DFT results

[DFT (PBEsol)] a 4-atom Zn cluster on monolayer MoS2, unreacted with the surface (remark: the same calculation in r2SCAN+rVV10 missed its lab check): E(heaped or upright) − E(flat-lying) = -0.11 eV